HSE06 predicts that C_O-H complex near the a-SiO₂/a-InGaZnO₄ interface (4.0 Å into the amorphous InGaZnO4 from interface 1) (remark: one site in one model; its depth differs with its charge; this method missed its lab check) has an isotropic In-115 hyperfine coupling of the atom with the most spin (charge state +4) of 6643.5 MHz.